First-principles data

Q: What does DFT-PBEsol give for the band of the Hf-O stretch of OH bonded to Hf (mixed with the antisymmetric Hf-O stretch of O bonded to two Hf; one mode per cell) at the reacting site after the step Hf-O-H* + HfCl4 → Hf-O-HfCl3* + HCl (earlier: HfCl4 binds at O-H and loses Cl as HCl, then H2O replaces the grafted group's Cl with OH, releasing HCl (three times)) on alpha-cristobalite SiO2 (101) surface carrying 4.9 × 10¹⁴ single silanols/cm² (1.6 nm² cell) (remark: the product may have lower forms)?
A: The bond length averaged over the stretching bonds is 1.961 angstrom.

Q: What does DFT-PBEsol give for the band of the C-C stretch of CH bonded to two C and Hf (mixed with the bend of CH bonded to two C and Hf; the higher in wavenumber of 2 such; 2 modes per cell) at the reacting site after the step HfCp(NMe2)3 → Hf(C5H5)(NMe2)2* + NMe2* on clean silicon (100) surface with p(2×2) dimer buckling (1.2 nm² cell) (remark: the product may have lower forms)?
A: The bond length averaged over the stretching bonds is 1.420 angstrom.